Calculated properties

compound & case & theory & ground-state QTAIM charge of Ir [e] & Ir Bader charge (core-hole state, incl. hole charge) [e] & range (max − min) of Ir 4f7/2 shifts over like atoms in the initial-state approximation [eV] \\
\hline
clean (111) surface of iridium & surface Ir atom (bonded to 9 Ir, and to Br and Ti of the adsorbate; 0.1 Å above the adsorbate-free surface's top heavy atom; one of 3 alike) beside intact adsorbed TiBr4, adsorbed at a surface density of 0.98 × 10¹⁴ per cm² & r2SCAN on r2SCAN+rVV10 geometries & 0.01 & -0.14 & 0.07 \\